Compound  Case  Theory  Remark  ¹⁷O NMR quadrupolar coupling parameter C_Q [MHz]  Quadrupolar asymmetry
a-InGaZnO4 obtained at a quenching rate of 270 K ps⁻¹  O atom (bonded to 2 Ga and 1 Zn; 3.55 Å from the defect) at interstitial H (charge -1; as H on metal; nearest metals Zn at 1.6 Å, In at 1.9 Å, Zn at 2.9 Å, In at 3.1 Å and Ga at 3.2 Å)  r2SCAN  such values missed their lab check; a learned potential made the glass; usually not the lowest form at this charge; the sign means little, as η is near 1  -3.73  0.98